Q: What does r²SCAN give for ordered In₀.₆Al₀.₄P (space group I4̄m2)?
A: The unit-cell edge length a is 4.050 angstrom, the lattice parameter c is 28.70 angstrom, the mass density is 3.904 g/cm^3 and the ⟨d_NN⟩ is 2.467 angstrom.

Task: estimate the LDA+U result for RbMgZnBO₃Br₂ (space group R3) (fixed KMgZnBO₃Br₂ cell).
Answer: calculated electronic band gap 4.22 eV

Task: estimate the r²SCAN result for CaAg2In (space group Fm-3m) (at 3 GPa).
Answer: lowest q = 0 optical phonon frequency ν_opt (minus sign if imaginary) 76.96 cm^-1

Q: What does LDA give for Ca₃ZnO₄ (space group Pm3̄m)?
A: The isotropic aggregate V_S is 4.506 km s⁻¹ and the Debye temperature from elastic constants is 645.7 K.

Task: estimate the r2SCAN+SOC result for NbPtCu₄ (space group F4̄3m).
Answer: volume per atom 12.8 Å³ per atom

Task: estimate the SevenNet-l3i5+D3(BJ) (machine-learned potential) result for BaSn₂N₂ (space group R3̄m).
Answer: lowest q = 0 optical phonon frequency ν_opt (minus sign if imaginary) 47.78 cm^-1

Task: estimate the DD-RSH-CAM result for InAl2P3 (space group Imm2) (at 3 GPa).
Answer: calculated electronic band gap 2.23 eV

Q: What does r2SCAN+SOC give for YTiInAl (space group P4mm) (remark: not the ground state)?
A: The average DOS within approximately ±0.2 eV of the Fermi level is 0.469 states/eV per atom, the largest local magnetic moment (spin contribution) is 1.034 μB and the magnitude of the largest atomic orbital magnetic moment is 0.028 μB.